{"formula": "Fe2Co3PtNi2", "sg": "R3m", "xc": "PBE", "net magnetization [Bohr magnetons per atom]": 1.49}
{"formula": "2H-aluminum phosphide", "case": "(10-10) facet, 13.4 Å thick", "xc": "PET-OMat-S (machine-learned potential)", "surface energy per unit area [J m-2]": 0.79}
{"formula": "tetragonal SnSiO4", "sg": "I41/amd", "case": "neutral V(Sn) defect, periodic cell with 36 atoms", "xc": "PBE", "remark": "doubtful: the moment doesn't fit the electron count, so bands are partly filled on this k-mesh", "M_tot per cell [μB]": 1.745, "largest atomic spin magnetic moment [μB]": 0.241}
{"formula": "tetragonal SnCuO2", "sg": "P4mm", "xc": "LDA", "mean density of states in a window of roughly ±0.2 eV centred on EF [states/eV per atom]": 0.446, "average Fermi velocity [10⁵ m/s]": 3.226}
{"formula": "PdNiSi2", "sg": "Pmc21", "xc": "PBEsol", "a-axis length [Å]": 3.375, "lattice parameter b [Å]": 5.839, "unit cell dimension c [Å]": 5.346, "volumetric mass density [g/cm3]": 6.974, "avg. NN distance rNN [Å]": 2.326, "minimum nearest-neighbour distance [Å]": 2.303}
{"formula": "orthorhombic ZnGeN2", "sg": "Pna21", "case": "(100) surface, 8.3 Å film", "xc": "optB88-vdW", "ionization potential (IP) [eV]": 5.81}
{"formula": "monoclinic W2MoSi6", "sg": "C2/m", "xc": "MACE-MPA-0 (machine-learned potential)", "frequency of the lowest Γ-point optical mode (negative values denote imaginary frequencies) [cm^-1]": 134.4}
{"formula": "SnSi3", "sg": "Pmn21", "xc": "r²SCAN", "mean atomic volume [Å3/atom]": 23.3}
{"formula": "In2Ge2O7", "sg": "Fd-3m", "case": "Sn substituting for In, 1 in 8", "xc": "PBE+D3(BJ)", "remark": "doubtful: it includes the strain energy of another functional's geometry", "substitution energy E_sub [eV]": 1.15}
{"formula": "rock-salt indium nitride", "case": "(001) facet, 14.0 Å thick", "xc": "LDA", "remark": "doubtful: it includes the strain energy of another functional's geometry", "surface energy per unit area [J m-2]": 1.09}
{"formula": "Pb8SeS7", "case": "sheet", "xc": "r²SCAN", "directionally averaged hole effective mass (harmonic mean) [m_e]": 0.191}
{"formula": "B2 CoAl", "sg": "Pm-3m", "case": "(110) surface, 6.0 Å film", "xc": "PBE", "WF [eV]": 4.81}